Simulation summary

[rVV10] Pb2SeCTe5 [P3m1]: E_form = 0.37 eV/atom